According to PBEsol, Cs4BeP2 in R-3m has a mean high-frequency relative permittivity of 5.154 and a directionally averaged long-wavelength refractive index of 2.270.

At the PBEsol level, HfGeO4 in I41/amd, tetragonal shows a mean high-frequency relative permittivity of 4.308, a directionally averaged long-wavelength refractive index of 2.076 and an extraordinary minus ordinary refractive index of 0.126.

According to PBEsol, CsRbPdH2 in Cmcm, orthorhombic (remark: doubtful) has a mean high-frequency relative permittivity of 5.241 and a directionally averaged long-wavelength refractive index of 2.289.

At the PBEsol level, Na3HClF in C2/m, monoclinic shows a mean high-frequency relative permittivity of 2.518 and a directionally averaged long-wavelength refractive index of 1.587.